Computed values

When the (111) elemental iron surface in Fm-3m (t_film = 5.9 Å) is calculated with PBE (remark: doubtful: it includes the strain energy of another functional's geometry), the γ_surf is 2.65 J m⁻². In experiments on Fe (phase not stated), the mean surface energy is 1.915 J/m² (at high temperature, in vacuum or inert gas, zero creep).